PBE run on Se4 Sn1 Ti1 in Imma finished: density of states within about 0.4 eV of the Fermi level = 0.364 states/eV per atom